{"compound": "monoclinic ZrO₂", "system": "N_O-Hᵢ associate, charge 0, at a 3-fold site of O, C1 symmetry, atom: the defect's H, with 1 N and 2 Zr as neighbours", "method": "r2SCAN", "distance H···O (to the nearest acceptor that the N-H faces) [Å]": 2.15, "distance N···O (to the nearest acceptor that the N-H faces) [Å]": 2.75, "angle N-H···O (to the nearest acceptor that the N-H faces) [degrees]": 116}